| Crystal | Space group | System | Functional | Remark | Result |
|---|---|---|---|---|---|
| TiSnS4 | - | sheet | LDA (VWN) | - | mean density of states in a window of roughly ±0.2 eV centred on EF 0.160 states/eV per atom |
| ZrTiVSi3 | Amm2 | - | r2SCAN | - | mean density of states in a window of roughly ±0.2 eV centred on EF 0.417 states/eV per atom |
| HfRhGe | P-62m, hexagonal | -3% biaxial strain parallel to (0001), zero out-of-plane strain | r2SCAN | - | mean density of states in a window of roughly ±0.2 eV centred on EF 0.500 states/eV per atom; average in-plane stress (tensile positive) -15.14 GPa |
| LiLaBi₂ | P4/nmm, tetragonal | +1.5% strain along [110], no Poisson relaxation | r2SCAN | doubtful | mean density of states in a window of roughly ±0.2 eV centred on EF 0.232 states/eV per atom; total energy per atom referenced to zero strain 2.258 meV per atom |
| Si2GeSn | P3m1 | -1.5% biaxial strain in the (0001) plane | rVV10 | - | mean density of states in a window of roughly ±0.2 eV centred on EF 0.267 states/eV per atom; total energy per atom referenced to zero strain 4.092 meV per atom; average in-plane stress (tensile positive) -1.741 GPa |
| bcc W | - | - | PBE | - | mean density of states in a window of roughly ±0.2 eV centred on EF 0.459 states/eV per atom; average electron speed at the Fermi level 8.012 10⁵ m/s |
| In₂Ga₂N₃As | P3m1, trigonal | 4 GPa | r2SCAN+rVV10 | doubtful: the k-mesh, or the interpolation on it, may be too coarse | mean density of states in a window of roughly ±0.2 eV centred on EF 0.179 states/eV per atom |
| YBr | P-3m1, trigonal | constrained to the YI lattice | r2SCAN | - | mean density of states in a window of roughly ±0.2 eV centred on EF 1.499 states/eV per atom; average electron speed at the Fermi level 1.775 10⁵ m/s |
| CuZnO₂ | R-3m, rhombohedral | 12 GPa | r2SCAN+rVV10 | - | mean density of states in a window of roughly ±0.2 eV centred on EF 0.511 states/eV per atom; average electron speed at the Fermi level 2.337 10⁵ m/s; spin polarisation in the vicinity of the Fermi level -100 %; largest local magnetic moment (spin contribution) 0.627 μ_B |
| SbAlPAs | Pmm2, orthorhombic | - | RPBE | - | mean density of states in a window of roughly ±0.2 eV centred on EF 0.253 states/eV per atom; average electron speed at the Fermi level 5.654 10⁵ m/s |
| hexagonal close-packed Ir | - | - | revPBE | - | mean density of states in a window of roughly ±0.2 eV centred on EF 1.241 states/eV per atom; average electron speed at the Fermi level 5.104 10⁵ m/s |
| LaPb₃ | Pm-3m, cubic | - | SCAN | - | mean density of states in a window of roughly ±0.2 eV centred on EF 0.613 states/eV per atom |
| NaSb | P4/mmm, tetragonal | constrained to the NaBi lattice | PBE | - | mean density of states in a window of roughly ±0.2 eV centred on EF 0.369 states/eV per atom; average electron speed at the Fermi level 10.75 10⁵ m/s |
| TiPtSSe₃ | P3m1, trigonal | - | PBE+D3(BJ) | - | mean density of states in a window of roughly ±0.2 eV centred on EF 0.310 states/eV per atom |
| TiPdSi₂ | P2₁/m, monoclinic | (100) biaxial strain, ε = +1.6% | PBE | - | mean density of states in a window of roughly ±0.2 eV centred on EF 0.354 states/eV per atom; total energy per atom referenced to zero strain 3.853 meV per atom; average in-plane stress (tensile positive) 2.625 GPa |
| Co₂ZrSi₂ | I4/mmm, tetragonal | (001) biaxial strain, ε = +1% | PBE | - | mean density of states in a window of roughly ±0.2 eV centred on EF 0.584 states/eV per atom; total energy per atom referenced to zero strain 2.699 meV per atom; average in-plane stress (tensile positive) 3.118 GPa |
| HfVS₄ | P-4m2, tetragonal | - | PBE | - | mean density of states in a window of roughly ±0.2 eV centred on EF 0.531 states/eV per atom; spin polarisation in the vicinity of the Fermi level 85.83 %; largest local magnetic moment (spin contribution) 1.275 μ_B |
| LiRhAl₂ | Fm-3m, cubic | - | revPBE | - | mean density of states in a window of roughly ±0.2 eV centred on EF 0.372 states/eV per atom; average electron speed at the Fermi level 8.085 10⁵ m/s |
| NbZrCN | P4/mmm, tetragonal | - | AM05 | - | mean density of states in a window of roughly ±0.2 eV centred on EF 0.357 states/eV per atom; average electron speed at the Fermi level 7.907 10⁵ m/s |
| Sb₂AlAs₃ | I-4m2, tetragonal | - | MS2 | - | mean density of states in a window of roughly ±0.2 eV centred on EF 0.287 states/eV per atom |
| ordered Sn₀.₅Ge₀.₅ | Fm-3m, cubic | - | LAK | - | mean density of states in a window of roughly ±0.2 eV centred on EF 0.551 states/eV per atom; average electron speed at the Fermi level 12.98 10⁵ m/s |
| Hf₄ZrCN₄ | R3m, rhombohedral | -1.2% strain applied along the [1-100] axis | PBE | - | mean density of states in a window of roughly ±0.2 eV centred on EF 0.310 states/eV per atom; total energy per atom referenced to zero strain 2.043 meV per atom; stress along the uniaxial loading direction (positive for tension) -4.467 GPa |
| PbGe | I-4m2, tetragonal | - | PBE | - | mean density of states in a window of roughly ±0.2 eV centred on EF 0.550 states/eV per atom; average electron speed at the Fermi level 11.18 10⁵ m/s |
| AuCuIn4 | I422 | - | PBEsol | doubtful: the k-mesh, or the interpolation on it, may be too coarse | mean density of states in a window of roughly ±0.2 eV centred on EF 0.372 states/eV per atom |